Calculated properties

Within HSE06, interstitial Sc (Sc_i) in Si (silicon) (q = +2, S = 1/2, approximately C_3v symmetry) is found to have a combined contribution of all scandium atoms to the net spin magnetisation of 0.35 electrons and a combined contribution of all silicon atoms to the net spin magnetisation of 0.65 electrons.